DFT results

Formula  Symmetry  Case  Method  Remark  Result
CaSnF6  Fm-3m  (001) surface plane, film 12.7 angstroms in thickness  HSE06  -  conduction band minimum below the vacuum level 3.52 eV
LaRuSi2  P2_1/m  (010) surface plane, film 10.2 angstroms in thickness  rev-vdW-DF2  doubtful: it includes the strain energy of another functional's geometry  surface energy per unit area 1.59 J m-2